First-principles data

| Formula | Symmetry | System | Functional | Remark | Result |
|---|---|---|---|---|---|
| Si-N bond-breaking step for H-rich SiN_x:H or polysilazane (cluster model SiH₂(NH₂)-NHSiH₃) reacting with the HF/H₃O⁺ pair in water | - | 3 additional explicit water molecules, 1 M preassociated etchant, associative pathway | r²SCAN-D4/SMD//B3LYP-D4 | this method missed its lab check; no saddle was found, so a constrained structure stands in for it | Gibbs free energy change at 25 °C from the separated reactants to transition state 1 (Si-O bond-forming step) -0.1 kJ/mol; ΔG of TS5 (Si–N cleavage) vs. separated reactants at 25 °C -64.8 kJ/mol |
| O-site N dopant in amorphous InGaZnO (In/Ga/Zn = 3/2/1) | - | first shell of the O site before the defect is introduced: Ga at 2.00 Å, In at 2.15, 2.17 and 2.23 Å | HSE06 hybrid DFT | a learned potential made the glass; not checked against measurements, and a related check on crystals missed; a single hole may be bound too weakly; one site in one model | transition level ε(+/0) measured down from the CBM 0.72 eV; transition level ε(0/-) measured down from the CBM 0.83 eV; transition level ε(+/0) measured from the VBM 1.47 eV; transition level ε(0/-) measured from the VBM 1.35 eV |
| gas-phase dissociation SiMe3(NHSiMe3) → SiMe2(NHSiMe3) + CH3 | - | - | ωB97M-V//ωB97X-D3(BJ) | not checked against measurements | bond dissociation energy at 0 K 4.02 eV |
| bare Ru(0001) surface | - | C atom (bonded to 3 H and N; one of 4 alike) of intact adsorbed Hf(NEtMe)4, θ = 0.63 nm⁻² | RPBE ΔSCF on r²SCAN+rVV10 geometries | not checked against measurements | core-level C 1s binding-energy shift (relative to C bonded to 3 H and N in gaseous Hf(NEtMe)4, after adding the adsorbate-free surface's work function) -0.64 eV |
| anatase titanium(IV) oxide | I4₁/amd | titanium monovacancy adjacent to an oxygen monovacancy (V_Ti–V_O), Q = -1, S = 1/2, point group ~Cs | PBEsol on HSE06 geometries | this charge is never the stable one | total oxygen spin population 1.07 electrons; total titanium spin population -0.07 electrons |
| β-trisilicon tetranitride | - | germanium at the nitrogen position (Ge_N), N sublattice position coordinated by 3 Si atoms, mean separation 1.73 Å, total spin magnetization 1 μB (charge state 0), 0 μB (charge state -1), metastable state of the -1 defect | DD-r²SCAN | one charge is never the lowest (negative U); such values missed their lab check | full width at half maximum of the emission band at 0 K for electron capture at charge 0 0.60 eV; photoluminescence linewidth at 0 K for recombination of a valence-band hole with the defect in charge state -1 0.60 eV |
| amorphous mixed oxide of indium, gallium and zinc in the atomic proportions 3:1:2 | - | In atom (neighbours O at 2.09, 2.17, 2.25 and 2.31 Å; H at 2.09 Å; nearest metal In at 2.94 Å; 1.97 Å from the defect) with the most spin in its sphere at an O vacancy holding one H (charge 0; as H on metal; the missing O was bonded to 3 In and 1 Ga; nearest metals In at 2.0 Å, Ga at 2.1 Å, In at 2.2 Å, In at 2.3 Å and Zn at 3.2 Å) | HSE06 on r²SCAN geometries | not checked against measurements; a learned potential made the glass; it may ionize in a larger cell; this method's Ga and In couplings were 30 to 70% too small in two measured radicals; the isotropic part lacks core polarization; this form is never the stable one in HSE06 | isotropic hyperfine interaction with the indium-115 nucleus 2465 MHz; smallest-magnitude eigenvalue of the In-115 hyperfine matrix 2400 MHz; principal value of A(¹¹⁵In) with the second-largest magnitude 2402 MHz; ¹¹⁵In A-tensor principal value (largest by absolute value) 2592 MHz |
| bond cleavage in adsorbed CH₃CHCH yielding CH₃CCH* + H* on the Mo/Si termination of tetragonal MoSi₂(110) | - | - | rev-vdW-DF2 | this method missed its lab check | activation energy (E_a) relative to the adsorbed reactant state 0.25 eV |
| zinc blende Al0.83Sc0.17N with Ga on 16.7% of the cation sites | - | stress-free, one quasi-random Al32Sc8Ga8N48 cell | r²SCAN+rVV10 | not checked against measurements | energy relative to the wurtzite phase 66.5 meV per formula unit |
| vitreous SrTiO₃ | - | reaction Sr-O + H2O → Sr-OH + H-O of one molecule with one Sr-O bond, at one 2.76 Å bond picked for a low transition state, with the attacked Sr bonded to 7 O, and the leaving O to 2 Ti and 2 Sr at angles of 93°, 95° and 135° to the bond, in the product | r²SCAN+rVV10 | a learned potential made the glass; other bonds change too; the attacked bond doesn't fully break | distance between the attacked Sr and the leaving O 2.76 Å; Sr(attacked)–O(molecule) distance 2.81 Å; interatomic distance between the reacting molecule's O and the migrating H 1.64 Å; distance between the leaving O and the transferred H 1.02 Å |
| orthorhombic YSi (yttrium monosilicide) | Cmcm | silicon monovacancy (V_Si) | PBEsol + defect scattering theory | not checked against measurements; it's magnetic in only some functionals | average residual resistivity per at.% over crystal directions, dilute limit 64.6 μΩ cm per at.% |
| the gas-phase reaction CoCp(CO)2 + C6H5OH → Co(OC6H5)(CO)2 + CpH | - | second reactant: a molecular model of a phenolic hydroxyl; surface modeled: an oxidised carbon mask, or a resist | PBE0-D3(BJ)//ωB97X-D3(BJ) | not checked against measurements; the saddle lies below the separated products | enthalpy of activation at 298 K (triplet pathway, from separated reactants) 84.6 kJ/mol |
| amorphous Ta₂O₅ surface bearing 4.7 OH groups per nm² | - | H2O adsorbed on a full inhibitor layer of bis(dimethylamino)dimethylsilane (bound by SiMe2(NMe2)2 + H* → SiC4H12N* + C2H7N; 3.1 per nm²), in-plane cell area 1.27 nm² | transition-state theory on ωB97M-V//r²SCAN+rVV10 | r2SCAN+rVV10 missed its lab check on layers' densities and losses; one patch of a glass that a learned potential made; the slab has a lower form | activation energy for molecular desorption from the Arrhenius equation at 250 °C 0.66 eV; base-10 logarithm of the rate constant for desorption of the intact molecule in s⁻¹ at 150 °C 8.3; base-10 logarithm of the rate constant for desorption of the intact molecule in s⁻¹ at 250 °C 9.8; base-10 logarithm of the rate constant for desorption of the intact molecule in s⁻¹ at 350 °C 10.8; base-10 logarithm of the rate constant for desorption of the intact molecule in s⁻¹ at 450 °C 11.5 |
| cubic GaSb (gallium(III) antimonide) | F-43m | undissociated screw dislocation, Burgers vector 1/2⟨110⟩, line along ⟨110⟩, core structure: shuffle set, in the middle of a six-membered ring, dipole array with cores 21 Å apart | HSE06 on r²SCAN geometries | this method missed its lab check | E_HOMO − E_VBM(bulk), with bulk E_g = 0.78 eV 0.15 eV; energy of the lowest empty state with respect to the top of the bulk valence band, at a bulk energy gap of 0.78 eV 0.54 eV |
| short-circuited metal-ferroelectric-metal capacitor of P4mm BaTiO₃(001) with SrO-terminated SrRuO₃(001) as the metal | - | 17 cation planes thick, ending in TiO2, cubic perovskite SrRuO3 strained to fit the film, abrupt single-domain model, with Al in place of all the outermost cations at its top interface, polarized toward the top interface, planes counted from the interface that the polarization points away from | r²SCAN+rVV10 | not checked against measurements | N(E_F) in cation plane 13 0.00013 per eV per cation; N(E_F) in cation plane 14 5.7e-05 per eV per cation; N(E_F) in cation plane 15 0.0030 per eV per cation; N(E_F) in cation plane 16 0.0032 per eV per cation; N(E_F) in cation plane 17 0.0021 per eV per cation |
| gaseous ZnCl(NiPr2) | - | name: chloro(diisopropylamido)zinc | binary-encounter-Bethe (BEB) theory on Hartree-Fock orbitals with an ωB97M-V threshold | not checked against measurements | maximum total electron ionization cross section σ_max 23.2 Å²; peak position of the electron-impact ionization cross section 78 eV |
| short-circuited metal-ferroelectric-metal capacitor of P4mm PbTiO₃(001) with SrO-terminated SrRuO₃(001) as the metal | - | 21 cation planes thick, ending in TiO2, cubic perovskite SrRuO3 strained to fit the film, abrupt single-domain model, planes counted from the interface that the polarization points away from | r²SCAN+rVV10 | not checked against measurements | N(E_F) in cation plane 1 0.011 per eV per cation; N(E_F) in cation plane 2 0.0022 per eV per cation; N(E_F) in cation plane 3 0.00023 per eV per cation; N(E_F) in cation plane 4 7.6e-05 per eV per cation; N(E_F) in cation plane 5 1.1e-05 per eV per cation; N(E_F) in cation plane 6 2.1e-06 per eV per cation |
| bare Mo(110) | - | ordered monolayer of the thiol C6H5F9S (R-SH → RS* + ½ H2, R = 1H,1H,2H,2H-perfluorohexyl), 2.86 molecules per nm², 1 per cell | optB88-vdW on rev-vdW-DF2 geometries | this kind of calculation missed its lab check; such changes were mostly too negative; noisy by about 0.05 eV | overlayer-induced change in work function ΔW -0.14 eV |
| the reaction W((CH3)3CN)2(N(CH3)2)2(g) + 2 SiH4(g) → WSi2(s) + 2 CH3C(CH2)CH3(g) + 2 CH3NCH2(g) + 3 H2(g) + 2 NH3(g) | - | - | ωB97M-V with measured sublimation enthalpies and rev-vdW-DF2's formation energy of the solid | this method missed its lab check | ΔH(298 K) of reaction 0.39 eV |
| reaction of the F⁻ anion with the silicon nitride model compound Si(NHSiH₃)₂(OH)-NHSiH₃ to break the Si–N bond under aqueous conditions | - | 3 additional explicit water molecules, 1 M etchant, associative mechanism | DLPNO-CCSD(T)/CBS//B3LYP-D4 plus ωB97M-V/SMD solvation | this method missed its lab check | Gibbs free energy of association of the separated reactants into the reactant complex at 25 °C 29.7 kJ/mol; Gibbs free energy change at 25 °C from the separated reactants to transition state 1 (Si-F bond-forming step) 53.2 kJ/mol; Gibbs free energy of the first intermediate (adduct) relative to the separated reactants at 25 °C 29.5 kJ/mol; ΔG of the second intermediate vs. separated reactants (adduct, 25 °C) 70.6 kJ/mol; ΔG(separated reactants → product complex) at 25 °C 5.2 kJ/mol |
| amorphous In-Ga oxide (In:Ga = 1:5) | - | In atom (bonded to 6 O; 2.85 Å from the defect) at interstitial H (charge -1; as a hydroxyl; nearest metals Ga at 2.5 Å, In at 2.5 Å, Ga at 2.5 Å, Ga at 2.8 Å and In at 2.9 Å) | HSE06 on r²SCAN geometries | such values missed their lab check, which had only other elements; a learned potential made the glass; metals trap two of the electrons, and in HSE06 such forms are almost never as stable as charge +1 | ¹¹⁵In quadrupolar coupling constant C_Q -217 MHz |
| amorphous InGaZnO₄ cooled from the melt at 3 K/ps | - | O atom (bonded to 2 In and 2 Ga; to 1 In, 2 Ga and 1 Zn without the defect; 2.03 Å from the defect) at an O vacancy (charge +2; the missing O was bonded to 3 In; nearest metals In at 2.2 Å, In at 2.3 Å, In at 2.4 Å, Zn at 2.8 Å and Ga at 3.4 Å) | r2SCAN meta-GGA | not checked against measurements; a learned potential made the glass; includes a lasting rearrangement of the glass; without the cell's charged background, about 0.2 eV higher per unit of positive charge; with the core hole its sign may differ | initial-state ΔBE(O 1s) vs. the O mean in the defect-free film 0.57 eV; initial-state O 1s core-level shift (CLS) from the same atom's binding energy in the pristine structure 0.49 eV |
| non-crystalline In-Ga oxide of metal composition In:Ga = 1:2 | - | Ga atom (bonded to 4 O at 1.82 to 1.87 Å), defect-free quenched configuration #1 | HSE06 on r²SCAN geometries | such values missed their lab check; a learned potential made the glass | nuclear quadrupole coupling constant C_Q of ⁷¹Ga 18.0 MHz |
| freestanding (100)-oriented film of θ-phase Al₂O₃ (C2/m, 6 cation layers thick) | - | planes indexed in a 11.8 × 2.9 × 5.6 Å lattice, (2×1) surface mesh, loading of 2 HF/33 Å² on each face | PBEsol on r²SCAN+rVV10 geometries | not checked against measurements; sensitive to the arrangement of H | absolute difference in E_vac between the top and bottom surfaces 0.00 eV |
| co-substituted orthorhombic HfO₂ (space group Pbcn, No. 60) with cation-site occupancies of 3.12% Al and 3.12% Gd and 1.56% of the O sublattice unoccupied to balance the charge | - | cell and ions relaxed to zero stress, single Hf₃₀AlGdO₆₃ SQS cell | r2SCAN meta-GGA | not checked against measurements | relative energy (polar Pca2_1 phase = 0) 22.9 meV per formula unit |
| erbium-doped Hf₀.₅Zr₀.₅O₂ in the polar Pca2_1 phase, Er on 12.5% of cation sites with compensating V_O on 3.12% of O sites | - | cell and ions relaxed to zero stress, single Hf₁₄Zr₁₄Er₄O₆₂ SQS cell | r²SCAN+rVV10 | not checked against measurements | tr(ε_∞)/3 4.74 |
| [Ru(C₄H₄NO₂)(H₂O)₅]2+ in water | - | octahedral, doublet, ligand bound by 1 amide N; ligand, in any protonation state: succinimidate | B3LYP-D4/C-PCM with no outer waters | - | O–H distance for the bond involving the most positive hydrogen atom 0.974 Å; zero point energy E_ZP 550.4 kJ/mol; ligancy of Ru 6 |
| interstitial H in amorphous In-Ga oxide (In:Ga = 1:1) | - | 180-atom sample no. 5, Fermi level at the conduction band minimum, against ½H2 | r2SCAN meta-GGA | a learned potential made the glass; not checked against measurements; the trap may ionise in a larger cell; includes a lasting rearrangement of the glass | defect formation energy at the lowest-energy site (q = -1, OH beside two trapped electrons) 0.41 eV |
| the gas-phase reaction IrH(CO)4 → IrH(CO)3 + CO | - | - | a collision-limit estimate on CCSD(T)//PBE0-D3(BJ) with Lindemann falloff | not checked against measurements | upper-limit log10 k (k in s⁻¹) at 300 °C with 100 Pa of N₂ as bath gas 5.6 |
| 4H-carborundum | - | interstitial zirconium (Zrᵢ) diffusion, path: the lowest for long-range travel within one plane, charge 0 | r2SCAN meta-GGA | a change of spin could lower the barrier; the supercell may bias an open shell's anisotropy; not checked against measurements | diffusion barrier at -1.5% volume change under isotropic (hydrostatic) strain 1.967 eV; diffusion barrier at +1.5% volume change under isotropic (hydrostatic) strain 1.951 eV; E_m at -2% biaxial (001) in-plane strain 2.087 eV; E_m at +2% biaxial (001) in-plane strain 1.764 eV; E_m under [100] uniaxial stress at -1% strain (most favourable orientation) 1.998 eV; E_m under [100] uniaxial stress at +1% strain (most favourable orientation) 1.905 eV |
| Sr-doped antipolar orthorhombic Pbca Hf₀.₅Zr₀.₅O₂ with 3.12% Sr on the cation sites and 1.56% charge-compensating O vacancies on the O sites | - | cell and ions relaxed to zero stress, single Zr₁₆Hf₁₅SrO₆₃ SQS cell | DFT-LDA | not checked against measurements | minimum pseudocubic lattice parameter 4.973 Å; second-longest pseudocubic lattice parameter 5.043 Å; longest edge of the pseudocubic cell 5.206 Å |
| Ti5Si3 | P63/mcm | Ni migration by the interstitial mechanism | PBEsol on r²SCAN geometries | not checked against measurements | migration barrier E_m (∥ [001]) 0.32 eV; migration energy for three-dimensional diffusion 2.44 eV; transition-state solution energy of Ni, highest saddle, vs. elemental bulk Ni 0.67 eV |